- SnGeSe₂S (P2₁, #4): HSE12s (remark: doubtful: it includes the strain energy of another functional's geometry) SnGeSe₃–SnGeS₃ mixing energy (P21/c endmembers as reference) 2.590 meV atom⁻¹
- Sn4Ge4Se7S5 (P1): HSE06 (remark: doubtful: it includes the strain energy of another functional's geometry) SnGeSe₃–SnGeS₃ mixing energy (P21/c endmembers as reference) 8.077 meV atom⁻¹